compound; symmetry; functional; result
Fe₂Pt; P6₃/mmc; r2SCAN; "ε_2 at 0.5 eV excluding the intraband (Drude) term 64; ε_2 at 0.75 eV excluding the intraband (Drude) term 28; ε_2 at 1 eV excluding the intraband (Drude) term 21; ε_2 at 1.25 eV excluding the intraband (Drude) term 26; ε_2 at 1.5 eV excluding the intraband (Drude) term 31; ε_2 at 2 eV excluding the intraband (Drude) term 25"
La₃Pd₂CuIn₃; P-62m; r2SCAN; "ε_2 at 0.5 eV excluding the intraband (Drude) term 45; ε_2 at 0.75 eV excluding the intraband (Drude) term 32; ε_2 at 1 eV excluding the intraband (Drude) term 32; ε_2 at 1.25 eV excluding the intraband (Drude) term 38; ε_2 at 1.5 eV excluding the intraband (Drude) term 29; ε_2 at 2 eV excluding the intraband (Drude) term 20"
Ag5Ga; C2/m; r2SCAN; "ε_2 at 3 eV excluding the intraband (Drude) term 3.6; ε_2 at 5 eV excluding the intraband (Drude) term 3.8"
iridium disulfide (IrS₂); P-1; r2SCAN+rVV10; "ε_2 at 3 eV excluding the intraband (Drude) term 14; ε_2 at 5 eV excluding the intraband (Drude) term 8.6"